Computed values

At the PBEsol at r²SCAN's lattice level, the vacancy-sulfur pair (V_C–S_C) in 4H-SiC (P63mc) (4H polytype, charge +2, Cs symmetry, atom: the defect's S, with 4 Si as neighbours) shows a highest single-atom vibrational wavenumber with all other atoms frozen of 391 cm^-1.